Computed values

[r2SCAN meta-GGA] full-Heusler AlFe2Nb (space group Fm-3m), -2% biaxial strain in the (110) plane (remark: without LO-TO splitting): highest optical phonon frequency at Γ = 375 cm-1
[HSE06 hybrid DFT] tetragonal Al2ZnNiCa (space group I4mm): average DOS within approximately ±0.2 eV of the Fermi level = 0.449 states/eV per atom, isotropic shear modulus μ (Hill approximation) = 24.03 GPa, modulus of elasticity (Hill average) = 64.71 GPa, C11 = 87.01 GPa, C12 = 53.61 GPa, C13 = 65.50 GPa
[rVV10] orthorhombic Al2Te5 (space group Cmc21): minimum optical phonon frequency ω_min at the Γ point (imaginary modes negative) = 19.04 cm-1
[r2SCAN+D4] Cs2CaI3Cl (space group Immm) (remark: without LO-TO splitting): highest optical phonon frequency at Γ = 267 cm-1